Simulation summary

amorphous Al2O3 film on amorphous InGaZnO4, O atom (bonded to 3 Al at 1.80 to 1.98 Å; 4.7 Å from the defect's centre; 1.2 Å into the amorphous Al2O3 from the interface) at an O vacancy (charge +2; 2.0 Å into the amorphous Al2O3 from the interface) in a stack by r²SCAN ΔSCF on HSE06 geometries (remark: atoms' shifts narrowly missed their lab check; one small model of the interface; includes a wider rearrangement of the stack; not converged with the cell's size) => O 1s binding energy shift with respect to the same atom without the defect 1.29 eV
amorphous Al2O3 film on amorphous InGa3Zn2O8, O atom (bonded to 1 W at 1.88 Å, 1 Ga at 1.94 Å and 1 Zn at 1.96 Å; bonded to the added W; 1.8 Å into the amorphous InGa3Zn2O8 from the interface) at W on Ga's site with added H (charge +4; 2.8 Å into the amorphous InGa3Zn2O8 from the interface) in a stack by r²SCAN ΔSCF on HSE06 geometries (remark: atoms' shifts narrowly missed their lab check; one small model of the interface; includes a wider rearrangement of the stack; a lower structure may be missing) => O 1s binding energy shift with respect to the same atom without the defect 1.51 eV
amorphous In-Ga-Zn-O (In:Ga:Zn = 1:4:1), O atom (neighbours Ga at 1.89 Å (which has 4 O), Ga at 1.90 Å (5 O), In at 2.18 Å (6 O)), defect-free, melt-quenched sample 1 by r²SCAN ΔSCF (remark: not checked against measurements; a learned potential made the glass) => oxygen 1s core-level binding energy minus its mean value in the film without defects 0.06 eV
SiO2 on Si(001) under 1.5% biaxial tension, O atom (bonded to 2 Si at 1.61 to 1.68 Å with an angle of 131°; 3.1 Å from the defect's centre; 1.4 Å into the amorphous SiO2 from the interface) at a Si dangling bond (backed by three Si, a centre of the Pb family) (charge -1; 0.7 Å into the Si from the interface) in a stack by PBEsol ΔSCF on HSE06 geometries (remark: atoms' shifts narrowly missed their lab check; one small model of the interface) => O 1s binding energy shift with respect to the same atom without the defect -0.62 eV, initial-state term of ΔE_B(O 1s) relative to the same atom in the defect-free model -0.57 eV, final-state component of the O 1s CLS vs. the same atom in the defect-free cell -0.05 eV
(001) silicon with HfO2 over an interlayer of SiO2, O atom (bonded to 2 Si at 1.65 to 1.66 Å with an angle of 137°; 2.4 Å from the defect's centre; 0.1 Å into the Si from the Si/SiO2 interface at the channel's upper face) at a Si dangling bond (backed by two Si and one O) with added Br (charge 0; 0.2 Å into the Si from the Si/SiO2 interface at the channel's upper face) in a stack by r²SCAN ΔSCF on HSE06 geometries (remark: atoms' shifts narrowly missed their lab check; one small model of the interface; includes this model's interface dipole) => O 1s core-level shift relative to the mean binding energy inside the defect-free amorphous SiO2 on the channel's upper face -0.83 eV
amorphous In-Ga-Zn oxide (In:Ga:Zn = 4:1:1), O atom (neighbours In at 2.06 Å (which has 6 O), In at 2.07 Å (5 O), In at 2.18 Å (6 O)), defect-free, quenched sample 1 by r²SCAN ΔSCF (remark: not checked against measurements; a learned potential made the glass) => oxygen 1s core-level binding energy minus its mean value in the film without defects -0.15 eV
amorphous HfO2 on amorphous Al2O3, O atom (bonded to 1 Al at 1.81 Å and 4 Hf at 2.06 to 2.71 Å; 2.3 Å from the defect's centre; 0.5 Å into the amorphous HfO2 from the interface) at an O vacancy (charge -1; spin moment 1 μB; 1.7 Å into the amorphous HfO2 from the interface) in a stack by PBEsol ΔSCF on HSE06 geometries (remark: atoms' shifts narrowly missed their lab check; one small model of the interface; the mean of any spin-split line; includes a wider rearrangement of the stack) => O 1s core-level shift with respect to the mean binding energy in the interior of a-HfO2 without the defect 0.36 eV
a-GaZnO (Ga:Zn = 1:1), O atom (neighbours Ga at 1.88 Å (which has 4 O), Ga at 1.91 Å (4 O), Zn at 2.13 Å (4 O), Zn at 2.28 Å (4 O); 2.75 Å from the defect) at interstitial H (charge -1; as H on metal; nearest metals Zn at 1.6 Å, Ga at 2.6 Å, Zn at 2.6 Å, Zn at 3.0 Å and Ga at 3.1 Å) by r²SCAN ΔSCF (remark: not checked against measurements; a learned potential made the glass; usually not the lowest form at this charge; without the cell's charged background, about 0.2 eV higher per unit of positive charge) => oxygen 1s core-level binding energy minus its mean value in the film without defects -0.15 eV
orthorhombic Hf0.5Zr0.5O2 MIM structure with W(001) electrodes, O atom (bonded to 2 Zr at 2.11 to 2.25 Å and 2 Hf at 2.21 to 2.34 Å; 4.3 Å into the orthorhombic Hf0.5Zr0.5O2 from the electrode's outer plane that the polarization points away from) in a stack by r²SCAN ΔSCF (remark: atoms' shifts narrowly missed their lab check; one small model of the interface; the shift's zero is unsure by a few tenths of an eV) => O 1s core-level shift relative to the mean binding energy in orthorhombic Hf0.5Zr0.5O2 3 to 5.5 Å from the metal 0.03 eV
amorphous SiO2 film on amorphous InGaZnO4, mean line of the regular O atoms inside the amorphous SiO2 in a stack by PBEsol ΔSCF on HSE06 geometries (remark: one small model of the interface; includes this model's interface dipole) => O 1s binding energy shift relative to the average inside the amorphous InGaZnO4 1.53 eV
clean CoSi2(111) surface with Si–Co–Si trilayer termination, O atom (bonded to N, and to Si of the surface) of intact adsorbed N2O, surface coverage 0.91 nm⁻² by RPBE ΔSCF on r²SCAN+rVV10 geometries (remark: not checked against measurements; at best metastable, as a reacted form is lower) => O 1s core-electron binding energy shift (ΔCEBE) relative to O bound to N in an isolated N2O molecule once the adsorbate-free substrate's work function is added -5.21 eV
a-InGaO (In:Ga = 3:1), O atom (neighbours Ga at 1.98 Å (which has 4 O), In at 2.18 Å (5 O), In at 2.27 Å (4 O), In at 2.53 Å (6 O); 2.58 Å from the defect) at an O vacancy holding one H (charge +1; as H on metal; the missing O was bonded to 1 In and 2 Ga; nearest metals Ga at 2.1 Å, In at 2.3 Å, Ga at 2.7 Å, Ga at 3.3 Å and In at 3.5 Å) by LAK ΔSCF on r²SCAN geometries (remark: not checked against measurements; a learned potential made the glass; without the cell's charged background, about 0.2 eV higher per unit of positive charge) => oxygen 1s core-level binding energy minus its mean value in the film without defects -0.17 eV